Calculated properties

According to rev-vdW-DF2, Ru(CH3C(CH)C(CH2)CH3) adsorbed on Ru(10-15) has a shortest adsorbate-surface Ru-Ru bond length of 2.44 Å, a shortest adsorbate-to-substrate C–Ru bond distance of 2.17 Å, a length of the Ru–C bond in the adsorbed state of 2.02 Å and a longest intra-adsorbate C-C bond length of 1.52 Å.